Q: What does PBEsol give for Al8 As3 P5 (Amm2) (Amm2 order with 54% unlike pairs)?
A: The atomic volume is 21.4 Å3/atom.

Task: estimate the r2SCAN result for Nb7 Sn1 (I4/mmm).
Answer: E_f -0.06 eV atom⁻¹

Task: estimate the HSE06 result for AgSbO2 (R-3m).
Answer: calculated VBM–CBM gap 0.00 eV

Q: What does BLYP give for C1 Ga1 Mo2 (R3m)?
A: The electronic DOS in a window of about ±0.2 eV centered on the Fermi energy is 0.527 states/eV per atom and the average electron speed at the Fermi level is 4.446 10⁵ m/s.

Task: estimate the PET-MAD-S 1.6 (machine-learned potential) result for Al1 Ga2 In1 Sb4 (P-42m).
Answer: E_f -0.23 eV atom⁻¹

Q: What does SCAN+rVV10 give for As3 Mg2 Ni10 P1 (C2)?
A: The electronic DOS in a window of about ±0.4 eV centered on the Fermi energy is 0.581 states/eV per atom.

Q: What does MACE-MPA-0 (machine-learned potential) give for CaCoS2O8 (C2/m) (-1% uniaxial strain along [100])?
A: The atomic volume is 12.9 Å3/atom.

Task: estimate the MS-B86bl result for Mo3 Ti5 (P4/mmm) (-1.5% uniaxial strain along [001]).
Answer: electronic DOS in a window of about ±0.2 eV centered on the Fermi energy 1.541 states/eV per atom